Calculated properties

Calculations on a (100)-oriented surface of Y$_2$VAsO$_8$ (space group I$\bar{4}$m2, No. 119) (3.5 Å thick) with rSCAN (remark: doubtful: it includes the strain energy of another functional's geometry) yield a surface energy σ of 0.75 J/m².